Simulation summary

[PBEsol] TiWSi4 in P4/nmm: volume = 14 Å³ per atom
[PBEsol] Cr2Ru3Rh3Cd4 in Pmmm (remark: doubtful: the cells may be in different spin or electronic states, so their differences needn't come from the stated change): density of states within about 0.4 eV of the Fermi level = 1.101 states/eV per atom
[PBEsol+DMFT] FeAuSb4 in P2/m, no. 10, biaxially strained by +3% in the (001) plane: calculated band gap = 0.0 eV
[LDA+SOC] ScTa2Ga4 in I4/mmm, no. 139, biaxially strained by +0.75% in the (001) plane: density of states within about 0.2 eV of the Fermi level = 0.396 states/eV per atom, energy relative to the unstrained cell = 1.820 meV/atom, mean in-plane stress, positive in tension = 2.294 GPa
[r²SCAN] Mg2Nb2O7 in C2/m, no. 12: density = 3.890 g/cm³, mean distance to the nearest neighbour = 1.887 Å, lattice constant a = 6.594 Å, lattice constant b = 8.705 Å, lattice constant c = 5.269 Å, β of the conventional cell = 102.1 °
[rVV10] PSnF7 in P-1, no. 2: electron effective mass = 1.18 electron masses
[WC] Y3Ni2MnAl3 in P-62m, no. 189, 120° spin-spiral state (remark: doubtful): energy relative to the parallel start = -19.22 meV per Mn atom
[PBEsol] Nb2CoIrNi8 in P-4m2, +1.6% uniaxial strain along [100], other dimensions held: density of states within about 0.4 eV of the Fermi level = 1.112 states/eV per atom, spin polarisation near the Fermi level = -28.12 %, largest spin moment on one atom = 1.480 μB, energy relative to the unstrained cell = 3.445 meV/atom, uniaxial stress, positive in tension = 6.236 GPa